Computed values

[PBE0-D3(BJ)/SMD//B3LYP-D4] HF2⁻-mediated Si–O bond scission in the SiO2 model cluster Si(OSiH3)F2-OSiH3 in water, 2 additional explicit water molecules, 1 M etchant, associative mechanism (remark: this method missed its lab check): Gibbs free energy of the fourth transition state (Si-O bond cleavage) relative to the separated reactants at 25 °C = 17.2 kJ/mol, free energy of the product complex with respect to the isolated reactants at 25 °C = -1.9 kJ/mol